ZB indium monophosphide, complex of a P-site vacancy and a substitutional C impurity at the P site, Cs-symmetric defect, net charge +2 | r2SCAN meta-GGA | mean distance from C to 3 In neighbours (for the defect's C, 64-site cell, one k-point) 2.205 Å | net spin moment 0 μB